crystal; space group; system; theory; remark; isotropic ¹³⁹La hyperfine coupling a [MHz]; axial ¹³⁹La hyperfine coupling b (A∥ = a + 2b) [MHz]
hexagonal La2O3; P-3m1; Ge on La's site next to a vacancy of O, charge 0, spin 1/2, on the O site with 4 La at a mean 2.39 Å, about Cs symmetry, nucleus: La with 7 O at 2.34 to 2.94 Å, 3.89 Å from the atom with the most spin, mean of 2 alike; HSE06; "this charge is never the stable one; the isotropic part lacks core polarization"; 7.86; 2.47
baddeleyite-type HfO2; -; Ta_Hf–La_Hf complex, charge +1, spin 1/2, about C1 symmetry, nucleus: La with 7 O at 2.29 to 2.42 Å, part of the defect, 2.35 Å from the atom with the most spin; HSE06; the isotropic part lacks core polarization; 123; 39.2
HfSiO4; I41/amd; La on Hf's site next to interstitial H, charge +1, spin 1/2, about C1 symmetry, nucleus: La with 8 O at 2.24 to 2.50 Å and 1 H at 2.64 Å, part of the defect, 4.79 Å from the atom with the most spin; PBEsol on HSE06 geometries; "the defect's images may have set the spin's place; the isotropic part lacks core polarization"; 12.4; 14.5
zircon-type ZrSiO4; -; La_Zr–La_Zr complex, charge +2, spin 2, about C2 symmetry, nucleus: La with 8 O at 2.30 to 2.73 Å, part of the defect, 4.85 Å from the atom with the most spin, mean of 2 alike; DD-PBE0 on HSE06 geometries; "the defect's images may have set the spin's place; the isotropic part lacks core polarization"; 3.34; -2.56